amorphous mixed oxide of indium, gallium and zinc in the atomic proportions 1:1:2, In atom (bonded to 5 O and 1 H; to 6 O without the defect; 2.28 Å from the defect) at an O vacancy holding two H (charge +2; as one H on metal and a hydroxyl; the missing O was bonded to 3 In and 1 Zn; nearest metals Zn at 1.9 Å, In at 2.0 Å, In at 2.3 Å, In at 2.9 Å and Zn at 3.7 Å); HSE06 on r2SCAN geometries (remark: such values missed their lab check, which had only other elements; a learned potential made the glass); ¹¹⁵In NQCC (C_Q) -296 MHz
V_O + H near the interface of a-HfO2 on a-In3GaZn2O8, 1.2 Å into the a-In3GaZn2O8 from interface 1; HSE06 (remark: one site in one model; shallow levels aren't counted; the passivant doesn't stay bonded at the defect; a nearby site is lower; a lower state of another sort isn't counted; includes a wider rearrangement of the stack; its depth differs with its charge); most stable defect charge state with the Fermi energy at the amorphous In3GaZn2O8 valence-band edge 3 e; stable charge state at the CBM of amorphous In3GaZn2O8 1 e
Ba-substituted perovskite SrTiO3 (3 Ba on Sr sites per 4 formula units), lowest arrangement found, (001) film clamped to the lattice of LaNiO3, space group P4mm, pseudocubic axes a ≤ b; PBEsol (remark: not checked against measurements; for one orientation of the dopants; omits the quantum motion that keeps real SrTiO3 non-polar; includes local shifts around the defects); mean polar off-centring of titanium along the a axis 0.000 Å; average polar displacement of Ti along b 0.000 Å; average Ti polar off-centering along c 0.316 Å
4H-SiC, B interstitial, 4H polytype, charge +3, atom: B with 4 C at 1.74 Å and 6 Si at 2.30 to 2.31 Å, part of the defect; HSE06 ΔSCF on r2SCAN geometries (remark: such values missed their lab check, which had only other elements); ΔE_B(B 1s) relative to B_Si (q = -1) 4.94 eV
pair of neutral Cd and Ba atoms in vacuum, lowest-energy electronic solution found, interaction potential in units of the bare nucleus–nucleus Coulomb energy; scalar-relativistic r2SCAN (remark: not checked against measurements); screening function at an interatomic distance of 1.4 Å 0.00206; screening function at an interatomic distance of 1.5 Å 0.00153; screening function at an interatomic distance of 1.6 Å 0.00115; screening function at an interatomic distance of 1.8 Å 0.000654; screening function at an interatomic distance of 2 Å 0.000378; screening function at an interatomic distance of 2.2 Å 0.000220
Al(CH3)I* → AlI* + CH3* on Al/Sc-terminated Al3Sc(111); harmonic transition-state theory on RPBE//rev-vdW-DF2; log10 of the forward rate constant in s⁻¹ at 200 °C -0.7; log10 of the forward rate constant in s⁻¹ at 300 °C 1.5; log10 of the forward rate constant in s⁻¹ at 400 °C 3.0; log10 of the backward rate constant in site⁻¹ s⁻¹ at 300 °C and unit coverages 5.3
amorphous mixed oxide of indium, gallium and zinc in the atomic proportions 2:1:2, In atom (bonded to 5 O; 2.50 Å from the defect) at an O vacancy holding one H (charge +1; as H on metal; the missing O was bonded to 3 In and 1 Ga; nearest metals Ga at 1.8 Å, In at 2.4 Å, In at 2.5 Å, In at 2.5 Å and Ga at 3.6 Å); r2SCAN (remark: such values missed their lab check, which had only other elements; a learned potential made the glass); ¹¹⁵In NQCC (C_Q) -261 MHz; quadrupolar asymmetry parameter η_Q 0.64
ZrO2 in the monoclinic P21/c phase with cation-site fractions of 12.5% Y and 6.25% Ti and a compensating O-site vacancy fraction of 3.12%, zero stress, one Zr26Y4Ti2O62 special quasirandom structure (SQS); HSE06 (remark: not checked against measurements); calculated electronic band gap (counting any defect levels) 4.7 eV